Computed values

nitrogen on the oxygen site near the interface of a-Al2O3 on a-InGaZn4O7, site with 1 Ga, 1 In and 2 Zn neighbors in amorphous InGaZn4O7, 6.4 Å away from interface 1
functional: TASK
remark: one site in one model; a metastable level in HSE06; the glass itself may hold the carrier; includes a wider rearrangement of the stack; the same calculation in HSE06 missed its lab check
E_t − E_v (+2/-1), a-InGaZn4O7: 0.49 eV
E_t − E_v (+1/0), a-InGaZn4O7: 0.71 eV

O interstitial near the amorphous HfO2/amorphous InGaZn4O7 interface, 0.5 Å into the amorphous InGaZn4O7 from interface 1, bonded to 1 Ga + 1 In + 2 Zn at charge 0, bonded to 1 Ga + 1 In + 2 Zn at charge -2
functional: TASK
remark: one site in one model; the glass itself may hold the carrier; includes a wider rearrangement of the stack; the defect moves or rebonds away from this site; the same calculation in HSE06 missed its lab check
E_t − E_v (0/-2), a-InGaZn4O7: 0.86 eV